First-principles data

Calculations on the reaction WF5* → WF4* + F* (further dissociation; following WF6 → WF5* + F*; the grafted W is bonded to one O of the surface) on bare (10-10)-oriented wurtzite ZnO substrate (cell cross-section 1.34 nm² parallel to the surface) with r2SCAN+rVV10 (remark: the initial surface has a lower form) yield a ΔE_ZPE of the reaction of -0.03 eV.